Al1 Ru2 Ta1 (space group P4/mmm, No. 123) was studied in PBEsol, where its electronic DOS in a window of about ±0.2 eV centered on the Fermi energy equals 0.124 states/eV per atom, its polycrystalline shear modulus in the Voigt-Reuss-Hill approximation equals 136.5 GPa, its E_Hill equals 347.9 GPa, its elastic tensor component C11 equals 415.4 GPa, its elastic tensor component C12 equals 181.0 GPa and its elastic tensor component C13 equals 168.4 GPa.
Within SCAN, rhodium metal (Rh) (space group Fm3̄m, No. 225) is found to have an electronic DOS in a window of about ±0.2 eV centered on the Fermi energy of 1.194 states/eV per atom and an avg. Fermi velocity vF of 6.528 10⁵ m/s.
Within PBEsol, vanadium trialuminide (VAl₃) (space group I4/mmm, No. 139) (on the lattice of NbAl3) is found to have an electronic DOS in a window of about ±0.2 eV centered on the Fermi energy of 0.236 states/eV per atom and an avg. Fermi velocity vF of 2.068 10⁵ m/s.
Within MS2, Cd3 Pd2 (space group P3̄m1, No. 164) is found to have an electronic DOS in a window of about ±0.2 eV centered on the Fermi energy of 0.386 states/eV per atom.